Simulation summary

* surface-bound CH2C on PtSi (011) in the b < a < c axis setting, Si-terminated: rev-vdW-DF2 (remark: the surface itself rearranges) net Bader charge on the adsorbate -1.22 e, work function change on adsorption (one adsorbate per 1.58 nm²) -0.25 eV, highest harmonic wavenumber of the adsorbate 3093 cm-1
* AlMe2(OiPr) adsorbed on amorphous HfO2 with 6.7 OH per nm², coverage 0.84 per nm², intact: r²SCAN+rVV10 (remark: one small patch, and a learned potential made the glass) net Bader charge on the adsorbate 0.06 e, vacuum level shift on adsorption 0.16 eV
* SiMe3Cl adsorbed on Mo(110), with half a layer of O in threefold hollows (2×1), 0.89 intact molecules per nm²: r²SCAN+rVV10 (remark: at best metastable, as a reacted form is lower in r2SCAN+rVV10) net Bader charge on the adsorbate 0.05 e, work function change on adsorption -1.16 eV
* AsH3 on Cl-terminated Si0.5Ge0.5(100)-(2×1), with one Cl per dimer atom, 0.82 intact molecules per nm²: r²SCAN+rVV10 (remark: one random arrangement of the alloy) net Bader charge on the adsorbate 0.02 e, vacuum level shift on adsorption 0.00 eV
* H2O adsorbed at the fluorinated (-111) face of monoclinic ZrO2, 18.0 F per square nanometre, 0.75 intact molecules per nm²: r²SCAN+rVV10 (remark: the surface is metastable, as it has a lower form; a bond of the surface opens) net Bader charge on the adsorbate 0.07 e, vacuum level shift on adsorption -0.34 eV
* CH2C(N)CHO adsorbed on Cu(111): rev-vdW-DF2 net Bader charge on the adsorbate -0.85 e, work function change on adsorption (one adsorbate per 0.9 nm²) -0.77 eV, highest harmonic wavenumber of the adsorbate 3157 cm-1
* N(ads) on bare Pt(111), atomic adsorption, surface concentration 0.94E14 cm-2: r²SCAN+rVV10 (remark: the program warned about an electronic state) net Bader charge on the adsorbate -0.65 e, work function change on adsorption 0.01 eV, magnitude of the adsorbate's Hirshfeld spin moment 0.00 μB
* CCHC on O-precovered Ru(0001) (9.8 O/nm²), A = 1.02 nm²: rev-vdW-DF2 net Bader charge on the adsorbate -0.69 e, work function change on adsorption -0.31 eV, highest harmonic wavenumber of the adsorbate 3045 cm-1